Computed values

We ran transition-state theory on HSE06-D3(BJ)//r2SCAN+rVV10 on the reaction O-H* + Hf(MeCp)2Me(OMe) → O-Hf(MeCp)2(OMe)* + CH4 (Hf(MeCp)2Me(OMe) = methoxo(methyl)bis(methylcyclopentadienyl)hafnium) at a full inhibitor layer of (dimethylamino)trimethylsilane (bound by SiMe3(NMe2) + H* → SiC3H9* + C2H7N; 2.8 per nm²) on amorphous SiO2 with 4.1 OH per nm² (1.45 nm² cell, gas at 10 Pa) (remark: not checked against measurements; a structure isn't fully relaxed; from a constrained structure, not a true saddle; one patch of a glass that a learned potential made; the final products' energy is unknown; the slab has a lower form; with estimated vibrations) and found that its log10 of the net rate per site in s⁻¹, ignoring competing reactions (150 °C) is -38.9, its log10 of the net rate per site in s⁻¹, ignoring competing reactions (250 °C) is -32.2 and its log10 of the net rate per site in s⁻¹, ignoring competing reactions (350 °C) is -27.6.